{"compound": "tetragonal SrPbTi₂O₆", "space_group": "P4/mmm", "system": "+1% biaxial strain parallel to (001)", "method": "HSE03", "calculated VBM–CBM gap [eV]": 3.1, "experiment": "Pb0.5Sr0.5TiO3 (alloy): optical gap 3.55 eV (film)"}